DFT results

According to r2SCAN+U, Sr2Ni3F10 [C2/m] has a magnetic moment per atom of 0.0 μ_B/atom.
At the r²SCAN level, rhombohedral CaLaPt<sub>10</sub>Sb<sub>2</sub> [R-3] shows a Re(ε) at 633 nm of 0.00 and a dielectric loss factor ε″ at 633 nm wavelength of 26.
At the r2SCAN+rVV10 level, tetragonal Rb<sub>2</sub>MgGeTe<sub>4</sub> [I-42m] shows a mean Bader charge on rubidium atoms of 0.78 e, a mean Bader charge on magnesium atoms of 1.60 e, a mean Bader charge on germanium atoms of 0.46 e and a mean Bader charge on tellurium atoms of -0.90 e.
At the r2SCAN+rVV10 level, orthorhombic BaCuSn<sub>2</sub>Se<sub>4</sub> [Cmcm] shows a reflectance at 450 nm of 44 %, a reflectance at 550 nm of 38 %, a reflectance at 633 nm of 32 % and a reflectance at 650 nm of 31 %.
At the r²SCAN level, rhombohedral Ca<sub>4</sub>RhO<sub>6</sub> [R-3c] shows a magnetization of 0.084 T and a DOS spin polarization at E<sub>F</sub> of -100 %.
According to r²SCAN, tetragonal Sc<sub>4</sub>HfAu<sub>5</sub> [P4/mmm] has a magnitude of the spin contribution to the hafnium magnetic moment in the presence of SOC of 0.26 μ_B and a spin contribution to the total magnetic moment with SOC of 0.52 μB per formula unit.
At the HSE level, cubic Fr<sub>2</sub>LiMoI<sub>6</sub> [Fm-3m] shows a calculated lowest direct bandgap of 2.43 eV.
According to r2SCAN+rVV10, monoclinic NbSbSe<sub>4</sub> [C2/m] has a stiffness coefficient c<sub>46</sub> of -13.1 GPa.
According to r²SCAN, hexagonal Rb<sub>3</sub>Fe<sub>2</sub>H<sub>9</sub> [P6<sub>3</sub>/mmc] has a magnetic moment per atom of 0.0 μ_B/atom.
At the r²SCAN level, triclinic RbAg<sub>2</sub>TiF<sub>8</sub> [P-1] shows an electron effective mass along a direction 10° from [1−11] of 2.4 mₑ and an electron effective mass at 22° from the normal to the ac plane of 9.0 mₑ.
According to r²SCAN, tetragonal ScCuIn<sub>2</sub> [I4/mmm] has a bulk modulus B<sub>0</sub> of 81 GPa.
At the r²SCAN level, rhombohedral vanadium aluminium carbide (V<sub>2</sub>AlC) [R3m] shows a reflectance at 450 nm of 43 %, a reflectance at 550 nm of 47 %, a reflectance at 633 nm of 46 % and a reflectance at 650 nm of 46 %.
At the r2SCAN+U level, A-site-ordered perovskite YCu<sub>3</sub>Mn<sub>4</sub>O<sub>12</sub> shows a lightness (L*) of 55, a CIELAB red-green coordinate a* of 4, a b* value of -8 and a CIE 1976 a,b chroma of 8.
At the r²SCAN level, monoclinic Al(H<sub>2</sub>PO<sub>2</sub>)<sub>3</sub> [C2/c] shows a ΔE<sub>hull</sub> of 33 meV/atom, an atomisation energy per atom of 4.27 eV per atom and a calculated density of 2.11 g cm⁻³.
At the r²SCAN level, orthorhombic La<sub>6</sub>AlGe<sub>2</sub> [Immm] shows a G of 24.7 GPa, a tensile modulus of 61.8 GPa, a lateral contraction ratio ν of 0.25, a calculated density of 5.94 g cm⁻³, a K of 41.0 GPa and an A^U of 0.04.
At the r2SCAN+rVV10 level, Sr5Sb4 [Cmce] shows a volume per atom of 35 Å³ per atom.